Calculated properties

Task: estimate the HSE06 hybrid DFT result for the P_Si–P_Si pair in alpha-quartz SiO2 [No. 154] (N↑ − N↓ equivalent to 1 μB at q = +1 and 0 μB at q = 0) (remark: one charge is never the lowest (negative U); such energies were too low in their lab check).
Answer: vertical photoluminescence energy for electron capture at charge +1 1.72 eV, vertical absorption energy for exciting an electron from the defect at charge 0 to the conduction band 6.16 eV, vertical luminescence energy for valence-band hole capture, initial defect charge 0 1.66 eV and Franck-Condon photoionization energy for hole release from charge +1 6.11 eV